{"formula": "Pm-3m MgAu(100)/P41212 SiO2(001) interface", "xc": "r2SCAN+rVV10", "minimum distance across the interface d_min [Å]": 1.91}
{"formula": "interface of PbZrxSn1−xO3 (x = 0.5) with YScO3 (substrate: KTaO3(001))", "xc": "a dielectric-dependent hybrid with spin–orbit coupling", "remark": "this method failed a lab check: barrier for electrons", "conduction band offset (second layer relative to the first layer) [eV]": 2.92}
{"formula": "monolayer α-In2Se3 (tetrahedral In down) on Pb(111)", "xc": "r2SCAN+rVV10", "work of separation without relaxation [J/m²]": 0.334, "height of the monolayer above the substrate surface [Å]": 3.38, "contact work function [eV]": 3.81, "shift of the vacuum level caused by the 2D overlayer [eV]": 1.61}
{"formula": "P4/nmm CaHBr(001)/Imma Zn2SnO4(001) [spinel (100)] junction", "xc": "r2SCAN+rVV10 with HSE06 band edges", "valence band offset (film relative to the substrate) [eV]": -1.27, "conduction band offset (film relative to the substrate) [eV]": 1.07}
{"formula": "Fm-3m SrO(100)/P63mc InN(10-10) interface", "xc": "r2SCAN+rVV10", "ideal work of separation (W_sep) [J/m²]": 1.32, "minimum distance across the interface d_min [Å]": 2.21, "interface dipole [eV]": -2.12}
{"formula": "R-3m B6As(10-11)/F-43m NbRuSb(110) interface", "xc": "r2SCAN+rVV10", "ideal work of separation (W_sep) [J/m²]": 2.64, "minimum distance across the interface d_min [Å]": 2.36, "interface dipole [eV]": 1.35}
{"formula": "Fm-3m SrO(100)/P42/nmc ZrO2(001) junction, lattice match 2", "xc": "r2SCAN+rVV10 with HSE06 band edges", "valence band offset (film relative to the substrate) [eV]": 2.40, "conduction band offset (film relative to the substrate) [eV]": 1.48}
{"formula": "P42/mnm SnO2(100) on Cmc21 Si2N2O(110)", "xc": "r2SCAN+rVV10 with HSE06 band edges", "valence band offset (film relative to the substrate) [eV]": -1.12, "conduction band offset (film relative to the substrate) [eV]": -4.91}